{"compound": "metal-insulator-metal stack (amorphous HfO2, Ti3AlC(001) electrodes)", "system": "mean line of the regular C atoms inside the electrode in a stack", "method": "PBEsol on r²SCAN geometries", "remark": "one small model of the interface", "std. dev. over atoms of the initial-state C 1s BE shift [eV]": 0.03}